First-principles data

crystal; space group; theory; remark; result
Sn6SiC; P3m1, trigonal; HSE; -; bulk modulus 55 GPa
ZrMo2N; P4/nmm; PET-MAD-S 1.6 (machine-learned potential); -; volume 14 Å³/atom
Ga2SeS; P3m1, trigonal; r²SCAN+D4; -; volume 23 Å³/atom
Bi2O2ClI; P4mm, tetragonal; GGA-PBEsol; -; "shear modulus (Hill average) 21.84 GPa; Young's modulus (Hill average) 53.73 GPa; elastic constant C11 116.2 GPa; elastic constant C12 49.90 GPa; elastic constant C13 17.04 GPa"
Al4N2PAs; I-42m, tetragonal; GGA-PBEsol; -; volume 15 Å³/atom
Al3GaInAs5; Imm2, orthorhombic; r²SCAN; without LO-TO splitting; highest zone-center phonon frequency 385 cm-1
Mn2GeSe4; I-42m; GGA-PBEsol; -; net magnetic moment 0.0 μB/atom
Ga4Pd3Y; P4/mmm, tetragonal; r²SCAN; -; formation energy -0.6 eV/atom